First-principles data

At the r2SCAN meta-GGA level, an O atom (bonded to 4 Zn; 3.20 Å from the defect) at interstitial H (charge +1; as a hydroxyl; nearest metals Zn at 2.4 Å, Ga at 2.4 Å, Zn at 2.5 Å, Zn at 2.7 Å and Ga at 2.9 Å) in a-GaZnO (Ga:Zn = 1:2) (remark: such values missed their lab check; a learned potential made the glass) shows a quadrupole coupling C_Q of ¹⁷O of 2.34 MHz and a field-gradient asymmetry η of 0.44.